DFT results

DFT (r2SCAN) run on Ti2FeIr2CuGa2 [No. 115] finished: sizes of spin moments (with spin-orbit coupling, Fe) = 2.25 μB